Cu3AgGa2Al2Te8 in C2 by HSE06 → mixing enthalpy with respect to I-42m Cu2GaAlTe4 and I-42m Ag2GaAlTe4 4.671 meV per atom